Simulation summary

crystal	space group	functional	E_f [eV per atom]
BrIK2	P4/mmm	PBEsol+D3	-2.1